DFT results

1. tetragonal Ga<sub>4</sub>PAs<sub>2</sub>Sb (space group P-42m): DFT (LDA) elastic Debye temperature 330.8 K
2. orthorhombic Pd<sub>3</sub>Cs<sub>2</sub>Se<sub>4</sub> (space group Fmmm): DFT-PBEsol elastic Debye temperature 134.9 K
3. tetragonal Sr<sub>5</sub>Sb<sub>2</sub>OTe (space group P4/mmm): hybrid DFT (HSE06) elastic Debye temperature 242.8 K
4. tetragonal Mg<sub>2</sub>Ba<sub>2</sub>P<sub>2</sub>O (space group I4/mmm): hybrid DFT (HSE06) elastic Debye temperature 333.1 K
5. cubic FeCrTi<sub>2</sub> (space group Fm-3m): DFT-PBEsol elastic Debye temperature 467.4 K
6. orthorhombic PbAg<sub>2</sub>Te<sub>3</sub> (space group Imm2): DFT-PBEsol elastic Debye temperature 127.0 K
7. Ag3AuCu2Sn2 (space group Amm2): DFT-PBEsol elastic Debye temperature 213.6 K
8. monoclinic Ir<sub>10</sub>WTa (space group C2/m): DFT-PBEsol elastic Debye temperature 435.3 K
9. MgSr2Zn (space group P4/mmm): DFT-PBEsol elastic Debye temperature 222.7 K
10. orthorhombic PdCa<sub>2</sub>O<sub>4</sub> (space group Cmmm): DFT (LDA) elastic Debye temperature 509.1 K
11. orthorhombic LuSbO<sub>4</sub> (space group Cmmm): DFT (r2SCAN) elastic Debye temperature 481.0 K
12. CdLaYAl (space group F-43m): DFT-PBEsol elastic Debye temperature 254.7 K
13. orthorhombic WZrSi (space group Pnma): DFT-PBEsol elastic Debye temperature 433.6 K
14. tetragonal CdPt<sub>2</sub>Sc (space group I-4m2): DFT-PBEsol elastic Debye temperature 268.2 K
15. CaMgC3 (space group Pmn21): PET-OMat-S (machine-learned potential) elastic Debye temperature 491.1 K
16. Rb2ZnH4 (space group I4/mmm): DFT (LDA) elastic Debye temperature 266.6 K